Simulation summary

formula	case	functional	remark	result
V_O–2H complex near the interface of a-Al$_2$O$_3$ on a-InGaZnO$_4$	6.6 Å into the amorphous InGaZnO4 from interface 2	HSE	one site in one model; a lower structure may be missing; the passivant doesn't stay bonded at the defect; a nearby site is lower; a lower state of another sort isn't counted; an unsure charge correction; not checked against measurements	passivation energy with respect to molecular H$_2$ for E$_F$ at midgap of amorphous InGaZnO$_4$ (exothermic < 0) -3.57 eV
vacant Ga site with added H near the interface between amorphous Al$_2$O$_3$ and the amorphous InGa$_3$Zn$_2$O$_8$ beneath it	2.2 Å into the amorphous InGa3Zn2O8 from interface 1	r²SCAN	one site in one model; the defect moves or rebonds away from this site; not checked against measurements	passivation energy with respect to molecular H$_2$ for E$_F$ at midgap of amorphous InGa$_3$Zn$_2$O$_8$ (exothermic < 0) -2.21 eV
V_O–H complex near the a-HfO$_2$/a-InGa$_3$Zn$_2$O$_8$ interface	2.5 Å into the amorphous InGa3Zn2O8 from interface 1	r²SCAN	one site in one model; includes a wider rearrangement of the stack; a lower structure may be missing; the passivant doesn't stay bonded at the defect; not checked against measurements	passivation energy with respect to molecular H$_2$ for E$_F$ at midgap of amorphous InGa$_3$Zn$_2$O$_8$ (exothermic < 0) -1.86 eV
Al_Ga+H near the a-SiO$_2$/a-InGaZnO$_4$ interface (model 2)	4.1 Å into the amorphous InGaZnO4 from interface 1	HISS	one site in one model; not checked against measurements	passivation energy with respect to molecular H$_2$ for E$_F$ at midgap of amorphous InGaZnO$_4$ (exothermic < 0) -1.88 eV
substitutional gallium (Ga_In) with additional hydrogen near the a-HfO$_2$/a-In$_2$O$_3$ heterointerface	3.1 Å into the amorphous In2O3 from interface 1	HISS	one site in one model; not checked against measurements	passivation energy with respect to molecular H$_2$ for E$_F$ at midgap of amorphous In$_2$O$_3$ (exothermic < 0) -2.46 eV
O vacancy decorated with 2 H atoms close to the a-Al$_2$O$_3$/bixbyite-In$_2$O$_3$(001) interface	5.2 Å into the amorphous Al2O3 from interface 1	HISS	one site in one model; a nearby site is lower; a lower state of another sort isn't counted; a lower structure may be missing; the passivant doesn't stay bonded at the defect; includes a wider rearrangement of the stack; not checked against measurements	energy of the passivation reaction (products minus reactants), with the atomic chemical potential set by H$_2$ molecules and E$_F$ at the centre of the gap of bixbyite In$_2$O$_3$ -4.20 eV
Si vacancy with added 4 H near the interface of SiO2 on Si(001) (model 3)	3.4 Å into the Si from interface 1	HSE	one site in one model; a nearby site is lower; a lower state of another sort isn't counted; includes a wider rearrangement of the stack; not checked against measurements	passivation energy relative to H$_2$ molecules (negative if exothermic) with the Fermi level at Si midgap -2.76 eV
H-terminated Ge dangling bond (Ge2O≡Ge-H) near the Al$_2$O$_3$/Ge(001) interface	0.2 Å into the Ge from interface 2, the lower (001) face of Ge against Al2O3	r²SCAN	one site in one model; a lower structure may be missing; not checked against measurements	passivation energy relative to H$_2$ molecules (negative if exothermic) with the Fermi level at Ge midgap -0.38 eV
a Si dangling bond (backed by three N) with added H near the interface of SiO2 on Si3N4	2.0 Å into the amorphous Si3N4 from interface 1	HSE	one site in one model; a lower structure may be missing; not checked against measurements	passivation energy with respect to molecular H$_2$ for E$_F$ at midgap of amorphous Si$_3$N$_4$ (exothermic < 0) -1.84 eV
an N dangling bond (backed by three Ga) with added H near the interface of Al2O3 on GaN(0001)	1.3 Å into the GaN from interface 2, the N face, (000-1), of GaN against Al2O3	r²SCAN	one site in one model; a lower structure may be missing; not checked against measurements	energy change upon passivation, with atoms supplied by or released as H$_2$ molecules and the Fermi energy at the center of the GaN bandgap (negative when exothermic) -2.24 eV
near-interface Si dangling bond (Ge, O and Si back bonds) with extra H in HfO$_2$/SiO$_2$/Si$_{0.5}$Ge$_{0.5}$(001) (Si$_{0.5}$Ge$_{0.5}$ strained to Si)	0.4 Å into the Si0.5Ge0.5 from interface 4, the lower (001) face of Si0.5Ge0.5 against SiO2	HISS	one site in one model; a lower structure may be missing; the same calculation in HSE06 missed its lab check	energy change upon passivation, with atoms supplied by or released as H$_2$ molecules and the Fermi energy at the center of the Si$_{0.5}$Ge$_{0.5}$ bandgap (negative when exothermic) -1.45 eV
near-interface Si dangling bond (three Si–C back bonds) in model 3 of polar-face 4H-SiC/SiO$_2$ after H addition	0.7 Å into the 4H-SiC from interface 1, the Si face, (0001), of 4H-SiC against SiO2	r²SCAN	one site in one model; a lower structure may be missing; the same calculation in HSE06 missed its lab check	energy of the passivation reaction with atoms taken from or returned to H$_2$ molecules, for a Fermi level in the middle of the 4H-SiC band gap (negative when exothermic) -1.57 eV
substitutional tungsten (W_Ga) with additional hydrogen near the a-HfO$_2$/a-InGaZnO$_4$ heterointerface	2.8 Å into the amorphous InGaZnO4 from interface 1	HSE	one site in one model; includes a wider rearrangement of the stack; an unsure charge correction; not checked against measurements	passivation energy with respect to molecular H$_2$ for E$_F$ at midgap of amorphous InGaZnO$_4$ (exothermic < 0) -2.64 eV
Si dangling bond (backed by two Ge and one Si) with added H near the interface of HfO2/SiO2 on Si0.75Ge0.25(001) strained to Si	0.6 Å into the Si0.75Ge0.25 from interface 4, the lower (001) face of Si0.75Ge0.25 against SiO2	HISS	one site in one model; a lower structure may be missing; the same calculation in HSE06 missed its lab check	energy change upon passivation, with atoms supplied by or released as H$_2$ molecules and the Fermi energy at the center of the Si$_{0.75}$Ge$_{0.25}$ bandgap (negative when exothermic) -1.13 eV
substitutional hafnium (Hf_Zn) with additional hydrogen near the a-Al$_2$O$_3$/a-InGaZn$_4$O$_7$ heterointerface	2.3 Å into the amorphous InGaZn4O7 from interface 1	HSE	one site in one model; not checked against measurements	passivation energy with respect to molecular H$_2$ for E$_F$ at midgap of amorphous InGaZn$_4$O$_7$ (exothermic < 0) -1.16 eV
complex of added hydrogen and a trivalent silicon center (back-bonded to three C) near the interface in Al$_2$O$_3$-covered 4H-SiC(0001)	0.9 Å into the 4H-SiC from interface 1, the Si face, (0001), of 4H-SiC against Al2O3	HSE	one site in one model; a lower structure may be missing; this method missed its lab check	energy of the passivation reaction with atoms taken from or returned to H$_2$ molecules, for a Fermi level in the middle of the 4H-SiC band gap (negative when exothermic) -1.55 eV
an O vacancy with added 2 H near the interface of amorphous HfO2 on amorphous InGaZn4O7	1.8 Å into the amorphous InGaZn4O7 from interface 1	HISS	one site in one model; a lower structure may be missing; the passivant doesn't stay bonded at the defect; not checked against measurements	passivation energy with respect to molecular H$_2$ for E$_F$ at midgap of amorphous InGaZn$_4$O$_7$ (exothermic < 0) -3.84 eV
Ge dangling bond (backed by three Si) with added H near the interface of SiO2 on relaxed Si0.75Ge0.25(001)	0.6 Å into the Si0.75Ge0.25 from interface 2	r²SCAN	one site in one model; a lower structure may be missing; the same calculation in HSE06 missed its lab check	energy change upon passivation, with atoms supplied by or released as H$_2$ molecules and the Fermi energy at the center of the Si$_{0.75}$Ge$_{0.25}$ bandgap (negative when exothermic) -0.83 eV
substitutional tin (Sn_In) with additional hydrogen near the a-HfO$_2$/a-In$_3$GaZn$_2$O$_8$ heterointerface	3.1 Å into the amorphous In3GaZn2O8 from interface 1	HISS	one site in one model; not checked against measurements	passivation energy with respect to molecular H$_2$ for E$_F$ at midgap of amorphous In$_3$GaZn$_2$O$_8$ (exothermic < 0) -1.49 eV
substitutional magnesium (Mg_In) with additional hydrogen near the a-Al$_2$O$_3$/a-In$_3$GaZn$_2$O$_8$ heterointerface	2.4 Å into the amorphous In3GaZn2O8 from interface 1	HSE	one site in one model; includes a wider rearrangement of the stack; not checked against measurements	passivation energy with respect to molecular H$_2$ for E$_F$ at midgap of amorphous In$_3$GaZn$_2$O$_8$ (exothermic < 0) -2.16 eV
an N dangling bond (backed by two Si) with added H near the interface of Si4O5N2 on Si(001)	4.5 Å into the amorphous Si4O5N2 from interface 2	HISS	one site in one model; a lower structure may be missing; not checked against measurements	passivation energy relative to H$_2$ molecules (negative if exothermic) with the Fermi level at Si midgap -2.04 eV
Ge_3≡Ge• + H near the HfO$_2$/Ge(001) interface	0.6 Å into the Ge from interface 2, the lower (001) face of Ge against HfO2	HISS	one site in one model; a lower structure may be missing; not checked against measurements	passivation energy relative to H$_2$ molecules (negative if exothermic) with the Fermi level at Ge midgap -0.72 eV
O vacancy with added H near the interface of orthorhombic Hf0.5Zr0.5O2(100) on amorphous SiO2	0.3 Å into the orthorhombic Hf0.5Zr0.5O2 from interface 1	HISS	one site in one model; the passivant doesn't stay bonded at the defect; includes a wider rearrangement of the stack; its depth differs with its charge; not checked against measurements	passivation reaction energy (negative if exothermic) exchanging atoms with H2 molecules (Fermi level at mid-gap of orthorhombic Hf0.5Zr0.5O2) -1.17 eV